First-principles data

Compound	Space group	System	Theory	Remark	Result
HgZnC4N4Se4	P1	neutral interstitial N (N_i), 28 atoms per supercell	LDA+U	-	total magnetic moment per cell 1 Bohr magnetons; largest atomic spin magnetic moment 0.162 Bohr magnetons
rhombohedral double perovskite Ba2BiTaO6	-	Mo incorporated on the Bi sublattice (Mo_Bi), sublattice concentration 1/4	BLYP	-	total magnetic moment per cell 3 Bohr magnetons; largest atomic spin magnetic moment 2.216 Bohr magnetons
stannite-type silver zinc tin sulfide	-	W incorporated on the Sn sublattice (W_Sn), sublattice concentration 1/4	r2SCAN+rVV10	doubtful: the moment doesn't fit the electron count, so bands are partly filled on this k-mesh	total magnetic moment per cell 1.835 Bohr magnetons; largest atomic spin magnetic moment 1.011 Bohr magnetons
GaSb (gallium antimonide)	-	Mn incorporated on the Ga sublattice (Mn_Ga), sublattice concentration 1/16	PBEsol+SOC	doubtful	total magnetic moment per cell 4.084 Bohr magnetons
Ba2SrWO6	C2/m	P incorporated on the O sublattice (P_O) (5-fold site), sublattice concentration 1/24	r2SCAN	-	total magnetic moment per cell 1 Bohr magnetons; largest atomic spin magnetic moment 0.493 Bohr magnetons
NbMn8Ru3	P3m1	neutral Mn-on-Ru antisite (Mn_Ru) (next to 12 Mn, 1 Nb and 3 Ru), 36 atoms per supercell	r2SCAN	doubtful: the cells may be in different spin or electronic states, so their differences needn't come from the stated change	total magnetic moment per cell 18.66 Bohr magnetons
Bi2Si3O9	P63/m	Gd incorporated on the Bi sublattice (Gd_Bi), sublattice concentration 1/4	PBEsol	-	total magnetic moment per cell 7 Bohr magnetons; largest atomic spin magnetic moment 6.843 Bohr magnetons
RaIn2P2	P63/mmc	neutral Ra vacancy (V_Ra), 30 atoms per supercell	r2SCAN	doubtful	total magnetic moment per cell 0.444 Bohr magnetons; largest atomic spin magnetic moment 0.011 Bohr magnetons
CeRu4P12	Im-3	neutral P vacancy (V_P), 34 atoms per supercell	PBEsol	doubtful	total magnetic moment per cell 0.410 Bohr magnetons; largest atomic spin magnetic moment 0.232 Bohr magnetons
Mg3Cd2Zn3S8	Pm	Ga substituting for Mg (site 3 of 3), 1 in 6	r2SCAN	doubtful: the moment doesn't fit the electron count, so bands are partly filled on this k-mesh	total magnetic moment per cell 0.703 Bohr magnetons; largest atomic spin magnetic moment 0.181 Bohr magnetons
Hf2S3Se	P3m1	vanadium incorporated on the Hf sublattice (site 4 of 4), sublattice concentration 1/12	r2SCAN+D3(BJ)-ATM	doubtful: the moment doesn't fit the electron count, so bands are partly filled on this k-mesh	total magnetic moment per cell 1.254 Bohr magnetons; largest atomic spin magnetic moment 1.434 Bohr magnetons
InClBr2	P1	Te substituting for Cl (site 2 of 2), 1 in 8	rVV10	-	total magnetic moment per cell 1 Bohr magnetons; largest atomic spin magnetic moment 0.553 Bohr magnetons
AgBC4N4	P-43m	Cl substituting for C, 3.57% Cl	r2SCAN+D4	-	total magnetic moment per cell 1 Bohr magnetons; largest atomic spin magnetic moment 0.604 Bohr magnetons
Mg3GaAlN4	Cc	neutral Ga vacancy, 36-atom cell	HSE06	doubtful	total magnetic moment per cell 3 Bohr magnetons
BaCo2P2O8	R-3	neutral P-on-Co antisite (P_Co), 52 atoms per supercell	r2SCAN	-	total magnetic moment per cell 20 Bohr magnetons; largest atomic spin magnetic moment 2.578 Bohr magnetons
cubic strontium titanate	-	Co incorporated on the Ti sublattice (Co_Ti), sublattice concentration 1/8	PBEsol	-	total magnetic moment per cell 1 Bohr magnetons; largest atomic spin magnetic moment 0.677 Bohr magnetons
scheelite-type barium tungstate	-	Gd incorporated on the Ba sublattice (Gd_Ba), 25% Gd doping	PBEsol	-	total magnetic moment per cell 6.094 Bohr magnetons; largest atomic spin magnetic moment 6.691 Bohr magnetons
In6GaP3As4	R3m	Si incorporated on the As sublattice (Si_As) (site 4 of 4), sublattice concentration 1/16	LDA	doubtful: the moment doesn't fit the electron count, so bands are partly filled on this k-mesh	total magnetic moment per cell 0.629 Bohr magnetons; largest atomic spin magnetic moment 0.176 Bohr magnetons
Li2MgCdBi2	P-4m2	Ag substituting for Mg, 1 in 4	AM05	doubtful	total magnetic moment per cell 0.001 Bohr magnetons; largest atomic spin magnetic moment 0.000 Bohr magnetons
Ga2Se2Te	I41md	Bi substituting for Te, 1 in 6	PBEsol	-	total magnetic moment per cell 1 Bohr magnetons; largest atomic spin magnetic moment 0.325 Bohr magnetons
Fe2P2O7 (ferrous pyrophosphate)	C2/m	neutral O vacancy (V_O) (site 1 of 3), 33 atoms per supercell	PBEsol	-	total magnetic moment per cell 24 Bohr magnetons; largest atomic spin magnetic moment 3.532 Bohr magnetons
CdZnS2	Cm	neutral Cd vacancy (V_Cd) (site 2 of 2), 32 atoms per supercell	HISS	doubtful	total magnetic moment per cell 2 Bohr magnetons
KNaGeO3	Pna21	neutral Ge vacancy (V_Ge), 48 atoms per supercell	HLE17	-	total magnetic moment per cell 1.992 Bohr magnetons; largest atomic spin magnetic moment 0.849 Bohr magnetons
BaLaCuS3	Pnma	As substituting for S (site 1 of 3), 1 in 24	vdW-DF-C09	doubtful: the moment doesn't fit the electron count, so bands are partly filled on this k-mesh	total magnetic moment per cell 0.888 Bohr magnetons; largest atomic spin magnetic moment 0.196 Bohr magnetons
zinc-blende ZnS	-	As incorporated on the Zn sublattice (As_Zn), sublattice concentration 1/27	r2SCAN	-	total magnetic moment per cell 1 Bohr magnetons; largest atomic spin magnetic moment 0.378 Bohr magnetons
breyite (calcium metasilicate)	-	In incorporated on the Ca sublattice (In_Ca) (site 3 of 3), sublattice concentration 1/6	r2SCAN	-	total magnetic moment per cell 1 Bohr magnetons
L12 Fe3Pt	Pm-3m	Mn incorporated on the Fe sublattice (Mn_Fe), sublattice concentration 1/24	HSE06	-	total magnetic moment per cell 79.03 Bohr magnetons
Ag2CO3 (silver carbonate)	P21/m	Co incorporated on the C sublattice (Co_C), sublattice concentration 1/6	PBEsol	doubtful: the moment doesn't fit the electron count, so bands are partly filled on this k-mesh	total magnetic moment per cell 3.833 Bohr magnetons; largest atomic spin magnetic moment 2.426 Bohr magnetons
MoS2Cl3	P21/c	neutral Mo-on-Cl antisite (Mo_Cl) (site 3 of 3), 24 atoms per supercell	TASK	doubtful	total magnetic moment per cell 0.325 Bohr magnetons; largest atomic spin magnetic moment 1.435 Bohr magnetons
elpasolite Rb2NaAlF6	Fm-3m	V substituting for Al, 1 in 4	BLYP	-	total magnetic moment per cell 2 Bohr magnetons; largest atomic spin magnetic moment 1.798 Bohr magnetons
CuSiO3 (copper metasilicate)	Pmma	Ge incorporated on the O sublattice (Ge_O) (2-fold site), sublattice concentration 1/24	PBEsol+SOC	not the ground state; doubtful: the moment doesn't fit the electron count, so bands are partly filled on this k-mesh	total magnetic moment per cell 7.557 Bohr magnetons; largest atomic spin magnetic moment 0.619 Bohr magnetons; largest magnitude of the atomic orbital moment μ_L 0.058 Bohr magnetons
Ni2GeO4	Fd-3m	Zr substituting for Ni, 1 in 8	PBEsol	-	total magnetic moment per cell 12.04 Bohr magnetons; largest atomic spin magnetic moment 1.522 Bohr magnetons